DFT results

r²SCAN run on HfRu3C (hafnium ruthenium carbide) in Pm-3m finished: resistivity at 300 K of a square wire 8 nm wide in r2SCAN = 38.5 μΩ cm
r²SCAN run on MgNi2Si2 (magnesium nickel silicide) in I4/mmm finished: resistivity at 300 K of a square wire 8 nm wide in r2SCAN = 25.8 μΩ cm
r²SCAN run on Lu3As2Te in P-3m1 finished: resistivity at 300 K of a square wire 8 nm wide in r2SCAN = 40.2 μΩ cm
r²SCAN run on Ca2RhPdH6 in Fm-3m finished: resistivity at 300 K of a square wire 8 nm wide in r2SCAN = 11.3 μΩ cm